Calculated properties

Q: What does r2SCAN+rVV10//rev-vdW-DF2 give for Ta(CH₃O)₂(NH₃)_ads → Ta(CH₃OH)(CH₃O)(NH₂)_ads on TaN(101̄1) (ε phase, N surface termination) (remark: the same calculation in rev-vdW-DF2 missed its lab check)?
A: The activation energy (E_a) relative to the adsorbed reactant state is 1.29 eV.

Q: What does r2SCAN+rVV10//rev-vdW-DF2 give for AlH(CH₂CHCH₂)(ads) → AlH(ads) + CH₂CHCH₂(ads) on mixed-terminated (Al/Co) CoAl(110) (remark: the same calculation in rev-vdW-DF2 missed its lab check; the barrier may be too low, as DFT didn't follow the whole path; the slab's lower magnetic state isn't used)?
A: The activation energy (E_a) relative to the adsorbed reactant state is 1.20 eV.